Calculated properties

Calculations on Cr2Ru in Fd-3m with r²SCAN (remark: the magnetic order is undecided) yield a magnetization M of 0.00 Bohr magnetons per atom.